With DFT-PBEsol, we obtain for Cd substituting for Fe (next to 8 Fe) in Fe3Ge [Fm-3m] (1 in 24) an a of 5.670 Å, an average distance from the dopant site to its 8 nearest neighbors of 2.524 Å and a ΔV/V (per-atom volumes) of 2.017 %.

Calculations on a neutral native N interstitial in CrW3CN3 [P3m1] (pure-element reservoirs, 32-atom supercell) with DFT-PBEsol yield a ΔEf of 3.28 eV.

With r2SCAN+SOC, we obtain for a (10-10)-oriented Pt2RhMg3 surface [P-3m1] (thickness t = 3.8 Å) a work function Φ of 3.48 eV.

Calculations on a (110)-oriented PtRuP surface [F-43m] (thickness t = 11.8 Å) with DFT-PBEsol yield a work function Φ of 4.95 eV.

Calculations on TlY2RbS4 [P-6m2] with MACE-MPA-0 (machine-learned potential) yield a Hill-averaged shear modulus GH of 23.25 GPa, a Hill-averaged Young's modulus of 58.70 GPa, an elastic constant C11 of 76.94 GPa, an elastic constant C12 of 24.94 GPa, an elastic constant C13 of 22.94 GPa and an elastic constant C33 of 75.02 GPa.

With DFT (r2SCAN), we obtain for a (010)-oriented In3BiSe6 surface [P21/m] (thickness t = 8.3 Å) an average nearest-neighbor distance of 2.601 Å, a film thickness (nucleus to nucleus) of 8.392 Å and a minimum nearest-neighbour distance of 2.515 Å.

With hybrid DFT (HSE06), we obtain for In substituting for Ge in SrCu2GeSe4 [Ama2] (16.7% In) (remark: doubtful: the run may have ended in a false, metastable or unconverged electronic or spin state) a calculated largest eigenvalue gap in the neighborhood of the Fermi level of 1.672 eV and a calculated highest occupied to lowest unoccupied eigenvalue gap of 0.000 eV.

Calculations on substitutional Ir on the Cd site in wurtzite CdS (1/18 substitution) with DFT (LDA) yield a total spin magnetic moment of the cell of 3 Bohr magnetons and a max. atomic spin moment ms of 1.653 Bohr magnetons.